Task: estimate the r²SCAN+rVV10 result for hexagonal gadolinium chloride.
Answer: calculated energy gap 3.49 eV

Task: estimate the DD-r²SCANH with spin-orbit coupling result for orthorhombic NbBa2O3N (space group Cmcm, #63).
Answer: calculated energy gap 1.92 eV

Task: estimate the HSE06 hybrid DFT result for rhombohedral Co2As3S3 (space group R3, #146).
Answer: calculated energy gap 1.14 eV

Task: estimate the r²SCAN+rVV10 result for orthorhombic MoYIBr5 (space group F222, #22).
Answer: calculated energy gap 2.36 eV

Q: What does r2SCAN meta-GGA give for orthorhombic indium tantalate (InTaO4) (space group P21212, #18)?
A: The calculated energy gap is 3.45 eV.

Q: What does HSE06 hybrid DFT give for orthorhombic Cu4AsTe3 (space group Cmm2, #35)?
A: The calculated energy gap is 0.00 eV.

Q: What does PBE0 give for SrBi2F8 (space group R-3m)?
A: The calculated energy gap is 7.76 eV.

Task: estimate the r2SCAN meta-GGA result for orthorhombic RuPtK2O6 (space group Imma, #74).
Answer: calculated energy gap 0.00 eV